Relaxed structures from a DFT study of a free-standing (-111) film of 5 cation layers cut from monoclinic (P21/c) HfO2; with 1 HF taken up on each face per 44 Å² cell

They can include metastable forms, forms that only their symmetry keeps from distorting, and reference structures, such as a clean host or a free molecule. Many lattices were held, and may come from another functional. Learned potentials proposed many of the starting structures, and made any amorphous part.

A film (2 F, 2 H, 20 Hf and 40 O atoms), relaxed in r2SCAN+rVV10:
64
Lattice="6.6928 0 0 3.2212 6.5086 0 0 0 30.6" pbc="T T F"
H 8.131 4.916 7.013
F 5.591 6.124 7.432
O 8.386 4.302 7.709
O 5.487 3.421 8.294
O 0.062 0.008 8.483
O 3.34 2.237 8.606
Hf 3.606 4.387 8.718
Hf 5.326 1.449 9.026
Hf 2.061 0.725 9.092
Hf 6.995 4.358 9.356
O 7.274 6.381 9.375
O 7.312 2.202 9.687
O 5.068 5.257 9.97
O 2.354 4.323 10.256
O 5.127 1.909 10.943
O 2.343 1.064 11.286
O 6.849 4.156 11.501
Hf 7.092 1.974 11.815
O 3.386 6.448 11.907
Hf 5.344 5.566 12.082
Hf 8.81 4.896 12.237
O 4.053 4.015 12.447
Hf 3.832 1.983 12.527
O 7.305 6.309 12.811
O 1.874 2.887 13.034
O 5.787 2.057 13.403
O 5.128 6.046 14.062
O 9.039 5.196 14.428
O 3.609 1.775 14.657
O 6.863 4.069 15.038
Hf 7.071 6.101 14.956
Hf 2.112 3.194 15.219
Hf 5.58 2.516 15.381
O 0.828 1.641 15.562
Hf 3.841 6.118 15.644
O 4.083 3.935 15.943
O 5.346 0.514 16.172
O 5.785 6.173 16.538
O 1.905 3.654 17.197
O 5.817 2.824 17.566
O 3.607 5.91 17.789
Hf 3.859 3.728 18.073
O 3.639 1.695 18.152
Hf 5.575 0.815 18.363
Hf 2.348 0.145 18.518
O 7.527 5.772 18.694
Hf 7.293 3.737 18.784
O 0.842 1.554 19.099
O 5.349 4.647 19.314
O 2.564 3.802 19.657
O 5.337 1.389 20.344
O 2.624 0.454 20.63
O 7.072 3.51 20.913
Hf 0.696 1.353 21.244
O 3.638 5.839 21.225
Hf 5.63 4.986 21.508
Hf 2.366 4.262 21.574
Hf 4.085 1.324 21.882
O 4.351 3.475 21.994
O 7.63 5.703 22.117
O 2.204 2.29 22.305
O 5.999 1.41 22.89
F 5.323 6.097 23.168
H 6.253 0.796 23.587
